Computed values

formula & symmetry & case & theory & remark & result & measured \\
\hline
Ba$_2$NbO$_6$Zr & P4/mmm & - & AM05 & - & theoretical band gap 0.00 eV & - \\
Ca$_2$Ga$_3$LaPdPt$_2$ & Amm2 & at 3 GPa & HSE & - & volume 20.0 Å³/atom & - \\
MgPb$_4$S$_2$Se$_3$ & R$\bar{3}$m & - & HSE12s+SOC & doubtful & mean electron effective mass 0.27 m_e & - \\
AgCoTi$_4$ & P4/mmm & - & GGA-PBEsol & - & net magnetic moment 0.05 μB/atom & - \\
TiSn2O6 & P-31m & P-31m order with 67% unlike pairs & HSE & - & theoretical band gap 3.93 eV & - \\
Re$_3$Si$_2$Te$_6$ & P$\bar{3}$1c & - & PET-OMat-S (machine-learned potential) & without LO-TO splitting & highest zone-center phonon frequency 289 cm-1 & - \\
AlGa$_3$N$_4$ & P3m1 & uniaxial strain ∥ [0001]: +0.8% & GFN1-xTB (tight binding) & - & energy relative to the unstrained cell 0.454 meV/atom; uniaxial stress, positive in tension 1.390 GPa & - \\
Ca4Bi4O8IBr3 & Cm & -0.5% biaxial strain in the (010) plane & GGA-PBEsol & - & mean electron effective mass 0.63 m_e & - \\
nickel dioxide (NiO$_2$) & I4$_1$/amd & - & RPA@r2SCAN & - & energy relative to the P-3m1 structure 266.5 meV/atom & - \\
Ni$_3$Ti & I4/mmm & - & GGA-PBEsol & - & formation energy -0.45 eV/atom & Ni3Ti (hexagonal, P63/mmc): formation enthalpy = -33.5 kcal/mol (298 K) \\
silver aluminate (AgAlO$_2$) & Pna2$_1$ & - & DD-PBE0 & - & theoretical smallest direct gap 3.131 eV; median energy of the optical transitions 10.64 eV & - \\
Ti2ZnRh5 & I4/mmm & - & PET-OMAD-S (machine-learned potential) & - & bulk modulus 214 GPa & - \\
Bi$_6$NbO$_{12}$ & R$\bar{3}$ & - & r²SCAN & - & density of states within about 0.4 eV of the Fermi level 0.407 states/eV per atom & - \\
HfSe$_{10}$Sn$_4$ & P$\bar{3}$m1 & +1% isotropic strain within the (0001) plane & HSE06@PBE & - & theoretical band gap 1.18 eV & - \\
AgHf2N3 & P-3m1 & on the lattice of NaHf2N3 & r²SCAN & - & mean electron effective mass 0.62 m_e & - \\
PdSr$_3$ & P6$_3$22 & - & TM & doubtful: it includes the strain energy of another functional's geometry & formation energy -0.22 eV/atom & - \\